When a (110) slab of Ti4Ru5Si (space group P4/mmm) (8.6 Å film) is calculated with HSE06 (remark: doubtful), the density of electronic states g(E) within roughly 0.2 eV on either side of the Fermi level is 0.386 states/eV per atom.

We ran HSE06 on a (001) slab of Y3Ag8 (about 11 Å thick ({210} on the underlying cubic axes), with Cu for the outermost Ag) and found that its vacuum work function is 3.56 eV.

When a Vac_Ti^0 center in Ti3Ir2NiAl3 (space group P-62m) (27-atom cell) is calculated with r²SCAN, the mean radial displacement of the defect's first coordination shell (positive outward) is -0.046 angstrom and the greatest distance moved by any host atom is 0.245 angstrom.

When Ni2Cu3Al3 (space group P-62m) is calculated with HSE06, the computed Eg is 0.00 eV.

When a Vac_Ga^0 center in In2GaP3 (space group P-4m2) (24-atom cell) is calculated with r²SCAN (remark: doubtful: the moment doesn't fit the electron count, so bands are partly filled on this k-mesh), the total magnetic moment per cell is 0.845 μ_B and the largest local magnetic moment (spin contribution) is 0.355 μ_B.

We ran GGA-PBEsol on a (010) slab of TiCoAl4 (space group Amm2) (5.9 Å film) and found that its density of electronic states g(E) within roughly 0.2 eV on either side of the Fermi level is 0.880 states/eV per atom.

We ran r²SCAN on Si substituting for Al in ScIn2AlN4 (space group R3m) (1 in 4) and found that its a-axis length is 3.157 angstrom, its c-axis length is 31.18 angstrom, its ⟨d⟩ from the doped site to its 6 NNs is 2.051 angstrom and its relative variation of the volume per atom is -0.064 %.

When a (11-20) slab of ordered Sr0.5Ca0.5Si2 (space group P-3m1) (7.8 Å film) is calculated with BEEF-vdW (remark: doubtful: it includes the strain energy of another functional's geometry), the specific surface energy is 0.75 J m-2.

When Al4SeS3Cl4 (space group P3m1) is calculated with PET-MAD-S 1.6+D3(BJ) (machine-learned potential), the GH is 15.58 GPa, the modulus of elasticity (Hill average) is 39.69 GPa, the elastic stiffness coefficient c11 is 86.08 GPa, the elastic stiffness coefficient c12 is 28.66 GPa, the elastic stiffness coefficient c13 is 6.07 GPa and the elastic stiffness coefficient c33 is 38.58 GPa.

When a W_Mo center (next to 8 Mo and 4 Ni) in Mo9PtNiCu (space group P4mm) (1 in 36) is calculated with GGA-PBEsol, the substitution energy E_sub is 0.09 eV.

We ran GGA-PBEsol on a Ge_Bi center (4-fold site) in Ba2Pd4SbBi3 (space group C222) (1 in 9) and found that its substitution energy E_sub is -0.20 eV.

When a Vac_N^0 center (next to 3 Cr and 3 Ti) in Ti4CrCN4 (space group R-3m) (40-atom cell, from the pure elements) is calculated with r²SCAN, the E_f is 2.61 eV.